Computed values

LDA run on monoclinic Ba2Mg4Bi3As (Cm, No. 8) finished: hole effective mass m_h* harmonically averaged over directions = 0.147 m0, mixing enthalpy with respect to P-3m1 BaMg2Bi2 and P-3m1 BaMg2As2 = 20.09 meV per atom
PBE+D3(BJ) run on wurtzite aluminum nitride, +2% biaxial strain in the (0001) plane, other dimensions held finished: hole effective mass m_h* harmonically averaged over directions = 0.644 m0, E_strain = 12.76 meV per atom, average in-plane stress (σ_xx + σ_yy)/2 (tensile > 0) = 9.568 GPa
revPBE+D3(BJ) run on w-boron nitride (P63mc, No. 186) finished: hole effective mass m_h* harmonically averaged over directions = 0.693 m0
PBE+D3(BJ) run on cristobalite-type boron phosphate (I-4, No. 82) (remark: doubtful) finished: hole effective mass m_h* harmonically averaged over directions = 3.767 m0
PBEsol run on wurtzite ZnO (P63mc), +0.75% biaxial strain in the (0001) plane finished: hole effective mass m_h* harmonically averaged over directions = 0.406 m0, E_strain = 0.531 meV per atom, average in-plane stress (σ_xx + σ_yy)/2 (tensile > 0) = 1.605 GPa; vs experiment: unstrained ZnO (P63mc): hole mass = 0.59 m_e (overall value)
PBEsol run on tetragonal GaAl2N3 (I-4m2, No. 119) finished: hole effective mass m_h* harmonically averaged over directions = 0.570 m0
WC run on zinc-blende cadmium telluride, +1.5% biaxial strain in the (001) plane, other dimensions held finished: hole effective mass m_h* harmonically averaged over directions = 0.118 m0; vs experiment: unstrained CdTe (F-43m): hole mass = 0.72 m_e
PBE+D4 run on tetragonal Ba2BeN2 (I4/mmm, No. 139) finished: hole effective mass m_h* harmonically averaged over directions = 0.873 m0
PBE run on tetragonal B3N2P (I-4m2, No. 119) (remark: doubtful) finished: hole effective mass m_h* harmonically averaged over directions = 0.289 m0
revPBE run on rhombohedral germanium telluride, -1% biaxial strain in the (0001) plane finished: hole effective mass m_h* harmonically averaged over directions = 0.218 m0; vs experiment: GeTe (R3m): hole mass = 0.3 m_e (2e+20 carriers per cm³, density-of-states)
optB88-vdW run on zinc-blende ZnS finished: hole effective mass m_h* harmonically averaged over directions = 0.358 m0; vs experiment: hole mass = 0.59 m_e (zincblende, 300 K)
PBEsol run on InI (Cmcm), at 4 GPa finished: hole effective mass m_h* harmonically averaged over directions = 0.099 m0, G_H = 16.84 GPa, Young's modulus (Voigt–Reuss–Hill average) = 44.54 GPa, Hill-averaged Poisson ratio = 0.323, longitudinal wave speed c_L in a polycrystal = 3.122 km s⁻¹